At the hybrid DFT (HSE06) level, WTaRuNi (Pmmm, #47) (remark: without LO-TO splitting) shows a highest zone-center phonon frequency of 241 cm⁻¹.